Compound; Symmetry; Case; Method; Atomic volume [A^3/atom]
trigonal MnNiP2; P-3m1; -; GGA-PBE; 12.7
Ge2Si; Imm2; at 8 GPa; PET-MAD-S 1.6 (machine-learned potential); 20.0